formula  functional  energy of the cheapest swap of two unlike atoms [eV]
wurtzstannite copper cadmium germanium sulfide  r2SCAN  0.37